Computed values

Compound & Symmetry & Case & Functional & Near-Fermi-level density of states (DOS, window half-width ≈ 0.4 eV) [states/eV per atom] \\
\hline
Ga2CO & R3m & N substituting for O, 1 in 7 & DFT (PBEsol) & 0.118 \\